Sr2PtAgZn6 [C2/m] was studied in r2SCAN, where its mean Bader charge (Sr) equals 1.41 e, its mean Bader charge (Pt) equals -1.30 e, its mean Bader charge (Ag) equals -0.66 e and its mean Bader charge (Zn) equals -0.14 e.
Within r2SCAN+rVV10, UAsTe [P4/nmm] is found to have a permittivity at 633 nm (ε1) of 5.4 and a permittivity at 633 nm (ε2) of 7.4.
BaSbF5 [Pbcm] was studied in r2SCAN, where its electron mass (along c) equals 0.69 m_e, its electron mass (along a) equals 0.77 m_e and its electron mass (along b) equals 0.83 m_e.
Ti8CuSb2 [C2/m] was studied in r2SCAN, where its mean Bader charge (Ti) equals 0.57 e, its mean Bader charge (Cu) equals -1.28 e and its mean Bader charge (Sb) equals -1.64 e.
Within r2SCAN, La4O3N [Pm-3m] is found to have an electrons per atom (filled shells, N 2p) of 3.9 and a band centre from the Fermi level (filled shells, N 2p) of -3.03 eV.
Ba3Sc2O6 [I4/mmm] was studied in r2SCAN, where its bulk modulus equals 102 GPa.
Within r2SCAN, LiSiBS4 [I-4] is found to have a hole mass (in the ab plane) of 1.2 m_e and a hole mass (along c) of 0.79 m_e.
Within r2SCAN, ZrCr3Ge2 [P6_3/mmc] is found to have a field gradient Vzz (Zr) of -4.23 ×10²¹ V/m², a field gradient's asymmetry (Zr) of 0.00, a quadrupole coupling size (Zr) of 18.0 MHz, a highest NQR line (Zr) of 5.40 MHz, a field gradient Vzz (Ge) of 4.94 ×10²¹ V/m² and a field gradient's asymmetry (Ge) of 0.00.